Calculated properties

| compound | symmetry | system | theory | remark | result |
|---|---|---|---|---|---|
| beta-V2Mn2O7 | C2/m | (110) face | r2SCAN+U | - | anion-site hydrogen adsorption energy ΔE_ads -0.26 eV |
| TiSe3 | P2_1/m | - | r2SCAN+D4 | - | shear modulus of elasticity 21 GPa; E 52 GPa |
| BiLiO2 | P4/nmm | - | DD-r2SCANH with spin-orbit coupling | - | minimum direct energy gap less the fundamental gap with the dielectric-dependent hybrid DD-r²SCANH 0.00 eV |
| Zr5Sn4 | P63/mcm | (11-22) surface | r2SCAN meta-GGA | - | surface energy γ 1.4 J/m2 |
| CuTbGe | P6_3mc | (10-12) face | RPBE | - | DFT-RPBE adsorption energy E_ads of H -0.89 eV |
| Ag24IrP7Te32 | P1 | - | r2SCAN+rVV10 | - | shear modulus of elasticity 12 GPa; E 32 GPa |
| Cu2Ni15Y2 | R-3m | - | r2SCAN meta-GGA | - | current spin polarisation (positive for majority spin) 53 %; ωp,min over all directions 3.08 eV; free-carrier plasma frequency along the direction where it is highest 3.13 eV; ρλ 14.8 10⁻¹⁶ Ω m²; best-axis resistivity scaling figure of merit ρ0 × λ 13.8 10⁻¹⁶ Ω m²; worst-axis ρλ product 15.3 10⁻¹⁶ Ω m² |
| Co2Ni13 | P-1 | (2-10) surface | r2SCAN meta-GGA | on (2−10), O next to Co, H to Co and Ni | H2O dissociation barrier relative to the adsorbed molecule at the r2SCAN level 0.92 eV; activation barrier Ea for dissociative adsorption of H2O(g) calculated with the r2SCAN functional 0.45 eV; ETS for H2O dissociation in r2SCAN 0.455 eV |